Computed values

Mg_Al at the (211) twin boundary in θ-CuAl2, 1.36 solutes per nm² of boundary by PBEsol + Landauer transport (remark: the same calculation in r2SCAN missed its lab check on pure metals' clean boundaries; may include another fault beside the boundary; may not be converged) → ΔγGB (specific resistance change from the clean GB) 0.050 fΩ m², areal resistance 0.917 fΩ m², average electron reflection coefficient 47.5 %, Landauer conductance per unit cross-sectional area 0.5180 ×10¹⁵ S/m²
S at the Σ3 (111)[1-10] symmetric tilt grain boundary in bcc W, interstitial, 2.87 solute atoms per nm² by PBEsol with spin–orbit coupling + Landauer transport (remark: the same calculation in r2SCAN missed its lab check on pure metals' clean boundaries; the functionals differ widely on the added resistance; may not be converged) → ΔγGB (specific resistance change from the clean GB) -0.020 fΩ m², areal resistance 1.43 fΩ m², average electron reflection coefficient 53.0 %, Landauer conductance per unit cross-sectional area 0.3721 ×10¹⁵ S/m²
Ni at the (11-21)[1-100] symmetric tilt boundary in hexagonal close-packed Ru, substitutional at Ru site, 2.39 solute atoms/nm² by r2SCAN + Landauer transport (remark: this method missed its lab check on pure metals' clean boundaries; may not be converged) → ΔγGB (specific resistance change from the clean GB) 0.061 fΩ m², areal resistance 0.457 fΩ m², average electron reflection coefficient 41.7 %, Landauer conductance per unit cross-sectional area 0.9140 ×10¹⁵ S/m²
Mn at the Σ19 (331)[1-10] symmetric tilt grain boundary in fcc Cu, substituting for Cu, 0.9 solute atoms per nm² by r2SCAN + Landauer transport (remark: this method missed its lab check on pure metals' clean boundaries; the functionals differ widely on the added resistance; what a magnetic solute adds depends strongly on the functional; may not be converged) → ΔγGB (specific resistance change from the clean GB) 0.020 fΩ m², areal resistance 0.274 fΩ m², average electron reflection coefficient 24.1 %, Landauer conductance per unit cross-sectional area 0.8780 ×10¹⁵ S/m²
Co at the Σ3 (112)[1-10] symmetric tilt grain boundary in fcc Rh, substituting for Rh, 2.83 solute atoms per nm² by LDA + Landauer transport (remark: the same calculation in r2SCAN missed its lab check on pure metals' clean boundaries; the functionals differ widely on the added resistance; what a magnetic solute adds depends strongly on the functional; may not be converged) → ΔγGB (specific resistance change from the clean GB) 0.032 fΩ m², areal resistance 0.416 fΩ m², average electron reflection coefficient 49.0 %, Landauer conductance per unit cross-sectional area 1.177 ×10¹⁵ S/m²
H-decorated Σ3(111)/[1-10] coherent twin GB in fcc-Al, interstitial solute, areal density 2.89 nm⁻² by LAK + Landauer transport (remark: the same calculation in r2SCAN missed its lab check on pure metals' clean boundaries; the solute hardly binds there; the solute's site lies off the boundary plane; may not be converged) → ΔγGB (specific resistance change from the clean GB) 0.093 fΩ m², areal resistance 0.227 fΩ m², average electron reflection coefficient 23.8 %, Landauer conductance per unit cross-sectional area 1.046 ×10¹⁵ S/m²
Ta-decorated Σ3(111)/[1-10] coherent twin GB in fcc-Ir, substitutional at Ir site, 3.12 solute atoms/nm² by PBEsol + Landauer transport (remark: the same calculation in r2SCAN missed its lab check on pure metals' clean boundaries; may not be converged) → ΔγGB (specific resistance change from the clean GB) 0.204 fΩ m², areal resistance 0.300 fΩ m², average electron reflection coefficient 36.5 %, Landauer conductance per unit cross-sectional area 1.214 ×10¹⁵ S/m²
Mn in place of Ti at the (101) twin boundary in C54-phase TiSi2, 1.24 solutes/nm², a < b < c setting by r2SCAN + Landauer transport (remark: this method missed its lab check on pure metals' clean boundaries; what a magnetic solute adds depends strongly on the functional; the functionals differ on the solute's moment; may not be converged) → ΔγGB (specific resistance change from the clean GB) 0.549 fΩ m², areal resistance 1.53 fΩ m², average electron reflection coefficient 49.6 %, Landauer conductance per unit cross-sectional area 0.3241 ×10¹⁵ S/m²